{"formula": "F_O at a singly Al-coordinated O dangling-bond site near the amorphous Al2O3/1L-WSe2 interface", "case": "1.0 Å into the amorphous Al2O3 from interface 2", "xc": "HSE06+D3(BJ)", "remark": "one site in one model", "integrated spin density in charge state 0 [μB]": 0.00, "length of the shortest bond formed by the F atom, with Al, charge state 0 [Å]": 1.696, "IAO partial charge on F (charge state 0) [e]": -0.59}
{"formula": "α-AlF3(01-12) at its fivefold-coordinated site", "case": "ligand transfer F* + AlH(CH3)2 → H* + AlF(CH3)2, which hands H to a top Al atom (originally bonded to 5 F), 1.92 nm² cell", "xc": "r2SCAN+rVV10", "new H–Al bond length in the product [Å]": 1.65}
{"formula": "cubic trimolybdenum silicide", "sg": "No. 223", "case": "Ag substituting for Si", "xc": "RPBE on r2SCAN geometries", "remark": "not checked against measurements", "heat of solution of silver (references: bulk Ag and bulk Si) [eV]": 2.69}
{"formula": "SiO2 on Si0.75Ge0.25(001) pseudomorphic to Si", "case": "Si dangling bond (backed by two Si and one Ge, a model of the Pb1 centre) with added O near the interface, 1.0 Å into the Si0.75Ge0.25 from interface 1", "xc": "HSE06 hybrid DFT", "remark": "one site in one model; the site was built around H, so may be tight; a lower structure may be missing; the passivant also bonds to other atoms; its rebonding leaves an atom further out short of a bond; its depth differs with its charge; not checked against measurements", "energy change upon passivation, with atoms supplied by or released as O2 molecules and the Fermi energy at the center of the Si0.75Ge0.25 bandgap (negative when exothermic) [eV]": -4.17, "passivation reaction energy (negative if exothermic) from H2O, releasing H2 (Fermi level at mid-gap of Si0.75Ge0.25) [eV]": -1.55}
{"formula": "short-circuited TiN(111)/Pca2_1-ZrO2(001)/TiN(111) heterostructure with each electrode terminated by its Ti plane", "case": "8 cation planes thick, rock-salt TiN strained to fit the film, abrupt single-domain model, polarization counted from cubic fluorite, with 1/2 O removed and 1/2 N added for each outermost cation at its top interface, polarized toward the top interface", "xc": "PBEsol on r2SCAN+rVV10 geometries", "remark": "not checked against measurements; includes any change in the interface's reconstruction", "energy change from the stoichiometric interface (relative to O2 and N2 at 0 K, uncorrected) [eV per O replaced]": 1.64}
{"formula": "orthorhombic nickel monosilicide", "sg": "No. 62", "case": "vanadium interstitial", "xc": "r2SCAN meta-GGA", "remark": "not checked against measurements; it pushes an atom of Ni off its site", "V defect formation energy (reference: elemental bulk V) [eV]": 1.75}
{"formula": "brookite-phase TiO2 with 2 indium substituted for titanium and 1 oxygen vacancy for every 16 formula units", "case": "lowest arrangement found, stress-free", "xc": "HSE06 on r2SCAN+rVV10 geometries", "remark": "the same calculation in r2SCAN+rVV10 missed its lab check; the rutile cell can't hold a distortion that may lower it; these methods wrongly put other TiO2 phases below rutile; the brookite cell's phonons weren't tested", "energy with the rutile phase taken as zero [meV per formula unit]": -35.5}
{"formula": "CuAl2", "sg": "I4/mcm", "case": "V on Al's site", "xc": "RPBE on r2SCAN geometries", "remark": "not checked against measurements", "heat of solution of vanadium (references: bulk V and bulk Al) [eV]": 0.62}
{"formula": "amorphous In-Ga-Zn oxide (In:Ga:Zn = 3:2:1)", "case": "O atom (bonded to 2 In and 1 Ga; 3.92 Å from the defect) at an O vacancy (charge 0; the missing O was bonded to 1 In, 1 Ga and 1 Zn; nearest metals Zn at 2.1 Å, In at 2.3 Å, Ga at 2.5 Å, Ga at 2.6 Å and Zn at 3.2 Å)", "xc": "LAK on r2SCAN geometries", "remark": "such values missed their lab check; a learned potential made the glass", "C_Q(¹⁷O) [MHz]": -3.30}
{"formula": "amorphous In-Ga-Zn-O (In:Ga:Zn = 1:2:1)", "case": "O atom (bonded to 1 In, 1 Ga and 1 Zn; 3.29 Å from the defect) at an O vacancy holding one H (charge -1; as H on metal; the missing O was bonded to 1 In, 1 Ga and 1 Zn; nearest metals Ga at 1.6 Å, Zn at 1.7 Å, In at 2.5 Å, Zn at 3.2 Å and Ga at 3.2 Å)", "xc": "HSE06 on r2SCAN geometries", "remark": "such values missed their lab check; a learned potential made the glass; metals trap two of the electrons, and in HSE06 such forms are almost never as stable as charge +1", "C_Q(¹⁷O) [MHz]": 5.67}
{"formula": "bare GeO2(110) in the rutile structure", "case": "ordered monolayer of the phosphonic acid C10H6F17O3P (R-PO(OH)2 → RPO3H* + H*, R = 1H,1H,2H,2H-perfluorodecyl, H* on a surface anion), 3.74 molecules per nm², 2 per cell", "xc": "rev-vdW-DF2", "remark": "this kind of calculation missed its lab check; sensitive to the slab's thickness; such changes were mostly too negative; a proton has passed between the heads, so the equation gives their average form", "coating-induced vacuum level shift without band bending [eV]": -0.69}
{"formula": "aqueous-phase F⁻ plus NH4⁺ step cleaving the Ge-Ge bond of GeH(GeH3)2-GeH3 (cluster representation of germanium)", "case": "3 further explicit waters, etchant at 1 mol/L, its parts already together, an alternative to the lowest path found, direct path with no adduct", "xc": "LC-ωPBE-D3(BJ)/SMD//B3LYP-D4", "remark": "this method missed its lab check; a structure keeps a stray imaginary mode; ωB97M-V's barriers for Ge and SiGe are far above those from measured etch rates", "ΔG‡(25 °C, largest rise from reactants or any earlier minimum) [kJ mol⁻¹]": 173.9}